First-principles data

formula & symmetry & case & theory & remark & result & experiment \\
\hline
S in hcp Ru at the symmetric tilt grain boundary with boundary plane (11$\bar{2}$3) and rotation axis [1$\bar{1}$00] & - & solute coverage of one atom per 0.83 nm² & PBEsol & the same calculation in r2SCAN missed its lab check & impurity segregation energy from substitutional solution in bulk ruthenium, energetically most favourable site (negative if bound) -2.15 eV & - \\
bare (110) face of tungsten & - & reaction [CH3O3S]* + MoCl5 → Cl* + [CH3O3S]MoCl4* at a full inhibitor layer of methanesulfonic acid (bound by MeSO3H → CH3SO3* + ½ H2; 6.1 per nm²), surface cell area 1.48 nm², p = 10 Pa & transition-state theory on r²SCAN+rVV10 & not checked against measurements; each molecule is taken to wait as the bound ion; from a constrained structure, not a true saddle; the adsorbed precursor is ionized, so this holds only at about one per cell; with estimated vibrations & Arrhenius E$_{a}$ of the reaction from the adsorbed state at 400 °C 4.40 eV; log10 of the attempt frequency for reaction from the adsorbed state in s⁻¹ at 400 °C 11.4; log10 of the rate constant from the adsorbed state in s⁻¹ at 400 °C -21.6 & - \\
SiH$_{4}$ on chlorinated rutile TiO$_{2}$(110) (2.6 terminal Cl and 2.6 bridging Cl per nm²) & - & adsorbed as the whole molecule, 0.87 per square nanometre & RPA+rSE@PBEsol//r²SCAN+rVV10 & not checked against measurements; depends on the slab's thickness; at best metastable, as a reacted form is lower in r2SCAN+rVV10 & ΔE$_{ads}$ (negative means binding) -0.62 eV & - \\
bare (111) face of copper & - & reaction [C6H4N3]* + Hf(NMe2)4 → NMe2* + [C6H4N3]Hf(NMe2)3* (Hf(NMe2)4 = tetrakis(dimethylamido)hafnium) at a full inhibitor layer of benzotriazole (bound by benzotriazole → C6H4N3* + ½ H2; 4.7 per nm²), less one molecule per cell,, simulation cell cross-section 1.48 nm² & r²SCAN+rVV10 & an unconfirmed saddle & Bader charge of the reacting Cu atom at the transition state 0.63 e; Bader charge of the reacting Hf atom at the transition state 2.46 e & - \\
gas-phase dissociation BMe2(NMe2) → BMe2 + NMe2 & - & - & ωB97M-V//ωB97X-D3(BJ) & not checked against measurements & D_0 5.31 eV & - \\
pristine (100) surface of TiN & - & reaction C6H6 → C6H5* + H* (by C-H scission, with the H going to the surface's N), surface cell area 1.16 nm², p = 10 Pa & transition-state theory on optB88-vdW//r²SCAN+rVV10 & r2SCAN+rVV10 missed its lab check on sticking probabilities; its electronic state is in doubt; the product can fall back, so it assumes a further step that takes 1 s; with estimated vibrations & log10 of the net rate per site in s⁻¹ at 150 °C, ignoring competing reactions -18.7; log10 of the net rate per site in s⁻¹ at 250 °C, ignoring competing reactions -17.3; log10 of the net rate per site in s⁻¹ at 350 °C, ignoring competing reactions -16.3; log10 of the net rate per site in s⁻¹ at 450 °C, ignoring competing reactions -15.6 & - \\
(Mg, Si)-codoped w-Al$_{0.75}$Sc$_{0.25}$N with Mg on 4.17% and Si on 4.17% of cation sites & - & zero external stress, random alloy modelled by one Al$_{32}$Sc$_{12}$Si$_{2}$Mg$_{2}$N$_{48}$ SQS & r²SCAN+rVV10 & - & effective number of nearest neighbors of Mg 4.0; average bond length of Mg 2.058 angstrom; effective number of nearest neighbors of N 3.7; average bond length of N 1.924 angstrom & - \\
monoclinic ZrO2 & P21/c & vacancy of O next to a vacancy of O, charge +1, spin 1/2, on the O site with 4 Zr at a mean 2.21 Å and the O site with 3 Zr at a mean 2.09 Å, about C1 symmetry, nucleus: Zr with 6 O at 2.03 to 2.26 Å, with the most spin & PBEsol on HSE06 geometries & hardly checked against measurements for such a metal; the orbital term is left out, and may be large; the isotropic part lacks core polarization & Zr-91 spin-dipolar hyperfine constant A$_{dip}$ (A∥ = A$_{iso}$ + 2A_dip) -12.6 MHz & - \\
non-crystalline InGaZnO$_{4}$ formed by cooling at 3 kelvin per picosecond & - & O atom (bonded to 2 In, 1 Ga and 1 Zn; 3.10 Å from the defect) at an O vacancy (charge 0; the missing O was bonded to 1 In, 1 Ga and 1 Zn; nearest metals Ga at 1.5 Å, Zn at 1.8 Å, In at 1.8 Å, In at 3.4 Å and Zn at 3.4 Å) & r2SCAN & not checked against measurements; a learned potential made the glass; with the core hole its sign may differ & O 1s BE shift (initial state only) vs. mean O BE of the defect-free film -0.09 eV; O 1s binding energy shift without final-state effects, relative to the same atom in the absence of the defect 0.08 eV & - \\
amorphous mixed oxide of indium, gallium and zinc in the atomic proportions 5:1:6 & - & O vacancy holding one H (charge 0; as H on metal; the missing O was bonded to 3 In and 1 Ga; nearest metals In at 2.2 Å, Ga at 2.5 Å, In at 2.7 Å, In at 2.9 Å and Zn at 3.4 Å) & HSE06 & not checked against measurements; a learned potential made the glass; it may ionize in a larger cell & energy measured from the midpoint of the two neighbouring charge states' energies (never thermodynamically stable if positive) 1.29 eV & - \\
α-quartz SiO$_{2}$(0001) (9.7 geminal silanols per nm²) with adsorbed SiI$_{4}$ & - & adsorbed as the whole molecule, 0.70 per square nanometre & RPBE-D3//r²SCAN+rVV10 & the same calculation in r2SCAN+rVV10 missed its lab check & ΔE$_{ads}$ (negative means binding) -0.49 eV & - \\
MgCp2 adsorbed on Si(100)-(2×1), with one Cl on each dimer atom & - & adsorbed as the whole molecule, 0.85 per square nanometre & r²SCAN+rVV10 & - & deformation energy of the surface 0.00 eV; adsorbate preparation energy 0.00 eV; interaction energy of adsorbate and substrate frozen in their adsorbed geometries -0.48 eV; non-local van der Waals contribution to the adsorption energy -0.35 eV & - \\
loss of one H atom from adsorbed CH$_{3}$OH to the surface, forming CH$_{2}$OH* and H*, on Si-terminated Mo$_{3}$Si(110) & - & - & harmonic transition-state theory on r²SCAN+rVV10//rev-vdW-DF2 & the same calculation in rev-vdW-DF2 missed its lab check on barriers; the barrier may be too low, as DFT didn't follow the whole path & 200 °C forward rate constant, log10(k/s⁻¹) -1.2; 300 °C forward rate constant, log10(k/s⁻¹) 1.2; 400 °C forward rate constant, log10(k/s⁻¹) 2.9; log10 of the reverse reaction rate per site in s⁻¹ at unit coverages and 300 °C 4.1; log10 of the probability of reaction per surface impingement from the gas at 300 °C -8.4 & - \\
Zr$_{2}$Cu & I4/mmm, #139 & - & RPBE & the lattice has imaginary phonons at 295 K in one or more functionals & lattice parameter a 3.257 angstrom; lattice parameter c 11.312 angstrom & a = 3.227, c = 11.206 Å (C11b) \\
a-In-Zn-O (cation ratio In:Zn = 1:2) & - & Zn atom (neighbours O at 1.94, 1.97, 2.00 and 2.14 Å; H at 1.97 Å; nearest metal Zn at 2.86 Å; 1.97 Å from the defect) at interstitial H (charge 0; as H on metal; nearest metals Zn at 1.8 Å, Zn at 2.0 Å, In at 2.2 Å, Zn at 3.1 Å and Zn at 3.1 Å) & HSE06 on r²SCAN geometries & a learned potential made the glass; the structure isn't a minimum in HSE06; this form is never the stable one in HSE06 & s-orbital spin population in the atom's PAW sphere -0.008 electrons; p component of the local spin magnetization in the PAW sphere -0.006 electrons; n$_{d}$↑ − n$_{d}$↓ in the atom's PAW sphere 0.025 electrons & - \\
thermal ALD of Ir on Ir(111) from IrCp(CO)2, then H2 & - & doses: 10 Pa for 2 s then 100 Pa for 10 s, with 5 s purges & a mean-field microkinetic model on optB88-vdW//rev-vdW-DF2 (worse than guessing on published processes) & this model missed its lab check; the precursor already loosens a ligand as it lands; the model has no sink for the precursor's carbon, so any that stays limits growth; self-limited growth, with solid C favoured & net areal density of Ir atoms added per cycle at 400 °C 3.4 atoms/nm² & - \\